NbNi2Sn [Fm-3m], In substituting for Sn, 1 in 8 | r2SCAN (remark: doubtful) | ΔE_sub -0.24 eV
TaTe2H [R3m, No. 160], bismuth replacing tellurium (site 2 of 2), 1 out of 32 | r2SCAN+D3(BJ) | ΔE_sub 1.82 eV
iron distannide [Fmmm, No. 69], manganese replacing tin (site 2 of 2), 1 out of 24 | r2SCAN (remark: doubtful: it includes the strain energy of another functional's geometry) | ΔE_sub 0.16 eV
Hg3Zn2Te5 [Cm, No. 8], chlorine replacing tellurium (site 4 of 5), 1 out of 15 | LDA (remark: doubtful: it includes the strain energy of another functional's geometry) | ΔE_sub 0.39 eV